Calculated properties

Mg4SnSe2Te3 [R3m] | PET-OMAD-S (machine-learned potential) | elastic modulus C44: 35.28 GPa | isotropic Poisson ratio (VRH): 0.260 | aggregate compressional wave velocity VP: 4.225 km s⁻¹ | vt (polycrystal): 2.406 km s⁻¹ | Debye temperature ΘD from the average sound velocity: 274.2 K
Mo5 Nb3 [P4/mmm] | PET-OMAD-S (machine-learned potential) | elastic modulus C44: 60.72 GPa | isotropic Poisson ratio (VRH): 0.344 | aggregate compressional wave velocity VP: 5.713 km s⁻¹ | vt (polycrystal): 2.789 km s⁻¹ | Debye temperature ΘD from the average sound velocity: 369.7 K
PtCd15 [P-6m2] | PET-OMAD-S (machine-learned potential) | elastic modulus C44: 19.66 GPa | isotropic Poisson ratio (VRH): 0.400 | aggregate compressional wave velocity VP: 2.997 km s⁻¹ | vt (polycrystal): 1.225 km s⁻¹ | Debye temperature ΘD from the average sound velocity: 152.8 K
ordered Hg0.4Mg0.6S0.8Se0.2 [I-4m2] | PET-MAD-S 1.6 (machine-learned potential) | elastic modulus C44: 24.76 GPa | isotropic Poisson ratio (VRH): 0.360 | aggregate compressional wave velocity VP: 4.097 km s⁻¹ | vt (polycrystal): 1.916 km s⁻¹ | Debye temperature ΘD from the average sound velocity: 220.4 K
Ba1 Bi1 Cs1 [P4/nmm], at 3 GPa | SG4 | elastic modulus C44: -0.59 GPa
Cs3 F1 O4 [I4/mmm] | SevenNet-0 (machine-learned potential) | elastic modulus C44: 6.61 GPa | isotropic Poisson ratio (VRH): 0.294 | aggregate compressional wave velocity VP: 2.869 km s⁻¹ | vt (polycrystal): 1.550 km s⁻¹ | Debye temperature ΘD from the average sound velocity: 174.0 K
Co1 Ni3 Pd4 [R3m] | MACE-MPA-0 (machine-learned potential) | elastic modulus C44: 66.12 GPa | isotropic Poisson ratio (VRH): 0.321 | aggregate compressional wave velocity VP: 5.147 km s⁻¹ | vt (polycrystal): 2.644 km s⁻¹ | Debye temperature ΘD from the average sound velocity: 371.2 K
MoPt4 [R-3m] | EAM (force field) | elastic modulus C44: 40.66 GPa | isotropic Poisson ratio (VRH): 0.407 | aggregate compressional wave velocity VP: 3.988 km s⁻¹ | vt (polycrystal): 1.581 km s⁻¹ | Debye temperature ΘD from the average sound velocity: 215.5 K